[r2SCAN+rVV10] unsupported GaN(110) film (NaCl structure, Fm-3m, 9 cation layers), bare (remark: not checked against measurements; unsure, as the film's gap is nearly or fully closed in r2SCAN+rVV10; only metastable; rough): energy of a triplet state above the singlet = 1.4 eV